Within LDA, ZrO2 (polar orthorhombic Pca2₁) doped with Y on 6.25% of the cation sublattice and charge-balanced by vacancies on 1.56% of O sites ((001) layer biaxially strained by +1%, one Zr30Y2O63 quasirandom cell, no configurational averaging) (remark: not checked against measurements) is found to have an average low-frequency dielectric constant at constant strain of 25.7, a static dielectric constant normal to the film at fixed strain of 27.6, an average high-frequency dielectric constant ε∞ of 5.40, a static dielectric constant along the long a axis at fixed strain of 21.8, a clamped static relative permittivity along b of 27.7 and a static k value along the polar c axis at fixed strain of 27.6.
Within PBEsol, A15 Mo3Al (remark: not checked against measurements) is found to have a product of bulk resistivity and electron mean free path, ρ₀λ, for constant mean free path of 14.6 ×10⁻¹⁶ Ω m².